monoclinic Cs2LiGaH4F2 (C2/m, monoclinic), -1% axial strain in the [001] direction | PBEsol | lattice constant a: 10.62 angstrom | b lattice parameter: 6.027 angstrom | cell length c: 4.908 angstrom | mass density: 4.064 g/cm³ | average nearest-neighbor distance: 2.048 angstrom | shortest H nearest-neighbour distance: 1.722 angstrom
monoclinic Cu2Al2SbPCl2 (C2, monoclinic), under biaxial strain of -1.6% in the (100) plane | PBE | lattice constant a: 12.56 angstrom | b lattice parameter: 5.673 angstrom | cell length c: 6.378 angstrom | mass density: 3.287 g/cm³ | average nearest-neighbor distance: 2.280 angstrom | shortest Cu nearest-neighbour distance: 2.176 angstrom